Calculated properties

Within r2SCAN ΔSCF, a Ga atom (neighbours O at 1.81, 1.81 and 1.87 Å; H at 1.66 Å; nearest metal Zn at 3.03 Å; 1.66 Å from the defect) at an O vacancy holding one H (charge +1; as H on metal; the missing O was bonded to 2 In and 1 Ga; nearest metals Ga at 2.0 Å, In at 2.1 Å, In at 2.7 Å, Ga at 3.0 Å and Zn at 3.3 Å) in low-density amorphous InGaZnO4 (5.53 g/cm³) (remark: not checked against measurements; a learned potential made the glass; without the cell's charged background, about 0.2 eV higher per unit of positive charge) is found to have a Ga 2p XPS binding energy shift vs. the mean over Ga atoms in the defect-free film of 0.15 eV.